Task: estimate the HSE06 on r2SCAN+rVV10 geometries result for the (100)-oriented 180° domain wall in tetragonal PbTiO3 (out-of-plane-polarized, biaxial in-plane strain ε∥ = -1%) (remark: not checked against measurements; may not be converged with the cell's length).
Answer: domain-wall migration barrier per unit area 308.9 mJ/m²

Task: estimate the LDA on r2SCAN+rVV10 geometries result for the (110)-oriented 180° domain wall in tetragonal KNbO3 (out-of-plane-polarized, biaxial in-plane strain ε∥ = -3%) (remark: not checked against measurements; the path didn't fully converge; may not be converged with the cell's length).
Answer: domain-wall migration barrier per unit area 211.6 mJ/m²